At the r²SCAN+rVV10 level, monoclinic F10FeGa2Mn in C2/m, monoclinic shows a heat of formation of -2.79 eV/atom.
At the PET-MAD-S 1.6 (machine-learned potential) level, orthorhombic GePdPtSi in Pmn21, orthorhombic shows a heat of formation of -0.54 eV/atom.